| formula | case | method | remark | forward reaction barrier [eV] |
|---|---|---|---|---|
| near-interface trivalent silicon (two Si back bonds, one O back bond), HfO2/SiO2 bilayer on Si(001) | 0.5 Å into the Si from interface 4, the lower (001) face of Si against SiO2, total charge 0, reaction: Si-H + H2O → Si-OH + H2 | r²SCAN+rVV10 | one path at one site in one model; more than one step, with one saddle converged; not checked against measurements | 2.43 |